Calculated properties

formula, symmetry, case, functional, result
CoNi2Al3Si4, I4/mmm, "(111) face, no spin", r2SCAN meta-GGA, work function 4.46 eV
CuMoN2, P-6m2, "(11-22) surface, slab: large", r2SCAN meta-GGA, adsorption energy of H2O by r2SCAN -0.87 eV; adsorption energy of NH3 by r2SCAN -1.28 eV; adsorption energy of H2O less that of NH3 by r2SCAN 0.41 eV